First-principles data

Within r2SCAN+rVV10, C₃H₃N₃O₂ (P2₁/c, monoclinic) is found to have a theoretical minimum direct band gap of 2.57 eV.
HfTiMnRh (F-43m, cubic) was studied in r2SCAN, where its L* equals 81, its CIELAB a* (+ red, − green) equals 1, its color parameter b* equals -3 and its C* equals 3.
Within r2SCAN, MgIrGa (I4mm, tetragonal) is found to have a L* of 74, a CIELAB a* (+ red, − green) of 2, a color parameter b* of 1 and a C* of 2.
Within r2SCAN+U, CuMg₁₄MnO₁₆ (Pmmm, orthorhombic) is found to have a B/G of 1.49, a longitudinal wave velocity of 9.01 km/s, a sound velocity vT (shear mode) of 5.36 km/s, a Debye velocity of 5.93 km/s, a θ_Debye of 837 K and a minimum phonon thermal conductivity of 2.5 W/(m·K).
Within r2SCAN, Ca₃In₁₁ (Immm, orthorhombic) is found to have an E_f of -0.35 eV per atom.
Within r2SCAN, YFe₂Co₂ (I4/mmm, tetragonal) is found to have a volume-specific absorption cross-section σ_abs/V of a small sphere in H₂O (400–700 nm) of 14 μm²/μm³ and a volume-specific absorption cross-section σ_abs/V of a small sphere in H₂O (700–1350 nm) of 5.2 μm²/μm³.
BaMnF₄ (barium manganese fluoride) (Cmc2₁, orthorhombic) was studied in r2SCAN+U, where its average partial charge on barium by Bader partitioning equals 1.74 e, its average partial charge on manganese by Bader partitioning equals 1.64 e and its average partial charge on fluorine by Bader partitioning equals -0.84 e.
Within r2SCAN+U, LaCuMgFeO6 (Pc) is found to have a hole effective mass at 23° from [101] of 1.4 mₑ, a hole effective mass along the b axis of 2.6 mₑ and a hole effective mass at 14° from [10−1] of 12 mₑ.
Ca6Zn5Al (Cmmm) was studied in r2SCAN, where its compression modulus equals 37 GPa.
LiRhGeO₄ (Imma, orthorhombic) was studied in r2SCAN, where its elastic tensor component C44 equals 103 GPa, its elastic tensor component C55 equals 108 GPa and its elastic tensor component C66 equals 60.4 GPa.
Within r2SCAN+rVV10, Tl5CrSe4 (C2/m) is found to have a magnitude of the spin contribution to the chromium magnetic moment in the presence of SOC of 3.01 μB.
Within r2SCAN, B2 SrCd is found to have a Drude plasma energy ħΩ_p of 5.19 eV, a r.m.s. Fermi speed of 7.00 ×10⁵ m/s and an interconnect figure of merit ρλ of 13.9 ×10⁻¹⁶ Ω m².
Within r2SCAN, Zn₄V₂O₉ (P-3c1, trigonal) is found to have an effective mass of conduction electrons within the a–b plane of 1.4 mₑ and an electron m* (∥ c) of 3.2 mₑ.
Within r2SCAN, Ba₂ZnB₂S₆ (C2/m, monoclinic) is found to have a barium 5p occupation number per atom of 6.0, a mean energy of the filled barium 5p states measured from the valence band edge of -12.19 eV, a zinc 3d occupation number per atom of 10, a mean energy of the filled zinc 3d states measured from the valence band edge of -6.75 eV, a boron 2p occupation number per atom of 2.3 and a sulfur 3p occupation number per atom of 4.9.
TiNbAl (P63/mmc) was studied in r2SCAN, where its Drude plasma energy ħΩ_p equals 3.22 eV, its r.m.s. Fermi speed equals 4.20 ×10⁵ m/s, its interconnect figure of merit ρλ equals 20.7 ×10⁻¹⁶ Ω m², its lowest free-carrier plasma energy equals 2.90 eV, its Drude plasma energy (maximum over directions) equals 3.77 eV and its ρλ product along the best axis equals 14.3 ×10⁻¹⁶ Ω m².
HfTi2S (Cmcm) was studied in r2SCAN, where its Im ε_inter at ħω = 0.5 eV equals 60, its Im ε_inter at ħω = 0.75 eV equals 51, its Im ε_inter at ħω = 1 eV equals 38, its Im ε_inter at ħω = 1.25 eV equals 32, its Im ε_inter at ħω = 1.5 eV equals 28 and its Im ε_inter at ħω = 2 eV equals 20.
Within r2SCAN, GdAl (Cmcm, orthorhombic) is found to have a Drude plasma energy ħΩ_p of 1.75 eV, a r.m.s. Fermi speed of 2.80 ×10⁵ m/s, an interconnect figure of merit ρλ of 49.0 ×10⁻¹⁶ Ω m², a lowest free-carrier plasma energy of 1.15 eV, a Drude plasma energy (maximum over directions) of 2.15 eV and a ρλ product along the best axis of 35.0 ×10⁻¹⁶ Ω m².
Within r2SCAN, Ca₂ZrPt₃Si₄ (P-4m2, tetragonal) is found to have a hyperbolic spectral bandwidth Δ(ħω) of 0.00 eV and an absorptive part ε2 of the interband dielectric function averaged from 800 to 2500 nm of 31.
Within r2SCAN, La₄SnGeO (Cmcm, orthorhombic) is found to have a Fermi-level DOS projected onto La 5d orbitals (per eV per La atom) of 0.98, a Fermi-level DOS projected onto La 4f orbitals (per eV per La atom) of 0.10, a Fermi-level DOS projected onto Sn 5s orbitals (per eV per Sn atom) of 0.008, a Fermi-level DOS projected onto Sn 5p orbitals (per eV per Sn atom) of 0.20, a Fermi-level DOS projected onto Ge 4s orbitals (per eV per Ge atom) of 0.012 and a Fermi-level DOS projected onto Ge 4p orbitals (per eV per Ge atom) of 0.26.
Within r2SCAN+rVV10, Sr2ScO3I (P4/nmm) is found to have an energy offset between the first and second valence bands of 0.00 eV.
Within r2SCAN, Mg₃CoPd₁₂ (P4/mmm, tetragonal) is found to have a volume per atom of 14.9 Å^3/atom.
Within r2SCAN, Rh₂MoAl (P4/mmm, tetragonal) (remark: metallic, and in good metals electrons carry most of the heat) is found to have a carrier thermal conductivity LσT at 300 K calculated with PBEsol of 83 W/(m·K), a B/G of 1.71, a longitudinal wave velocity of 6.75 km/s, a sound velocity vT (shear mode) of 3.87 km/s, a Debye velocity of 4.29 km/s, a θ_Debye of 533 K and a minimum phonon thermal conductivity of 1.4 W/(m·K).
Within r2SCAN, HfZr₂Ni₂ (P4/mbm, tetragonal) is found to have an optical reflectivity R at 450 nm of 51 %, an optical reflectivity R at 550 nm of 57 %, an optical reflectivity R at 633 nm of 60 % and an optical reflectivity R at 650 nm of 62 %.
RbAgPu₂S₄ (Cmcm, orthorhombic) was studied in r2SCAN+rVV10, where its hole effective mass along the b axis equals 0.56 mₑ, its hole effective mass along c equals 0.62 mₑ and its hole mass along the a-axis equals 0.77 mₑ.
Within r2SCAN, Ti₅Si₃ (pentatitanium trisilicide) (I4/mcm, tetragonal) is found to have an electronic DOS at the Fermi energy of 0.68 per eV per atom.
MgAg2Au8 (C2/m) was studied in r2SCAN, where its resistivity × MFP, worst axis equals 13.0 ×10⁻¹⁶ Ω m².
Within r2SCAN, Sr2Au6GeSi (Pmmn) is found to have a Fermi-level DOS projected onto Sr 4d orbitals (per eV per Sr atom) of 0.52, a Fermi-level DOS projected onto Au 5d orbitals (per eV per Au atom) of 0.064, a Fermi-level DOS projected onto Ge 4s orbitals (per eV per Ge atom) of 0.098, a Fermi-level DOS projected onto Ge 4p orbitals (per eV per Ge atom) of 0.29 and a Fermi-level DOS projected onto Si 3p orbitals (per eV per Si atom) of 0.32.
Within r2SCAN, Pt₂CuSn (I4/mmm, tetragonal) is found to have a L* of 75, a CIELAB a* (+ red, − green) of 2, a color parameter b* of 0.00 and a C* of 2.
C38H30CuN4O4 (P-1) was studied in r2SCAN+rVV10, where its Cu atomic magnetic moment μ(Cu) equals 0.62 μB.
Within r2SCAN, Sr₂H₂S (P-3m1, trigonal) is found to have an energy offset between the first and second valence bands of 0.84 eV.
Within r2SCAN+rVV10, Si₂Te₃S (Cm, monoclinic) is found to have a mean energy of the filled sulfur 3p states measured from the valence band edge of -3.41 eV.
Within r2SCAN+U, MgInPuCl₆ (P-31c, trigonal) is found to have an energy above the convex hull of 38 meV/atom and a ρ_calc of 3.55 g/cm³.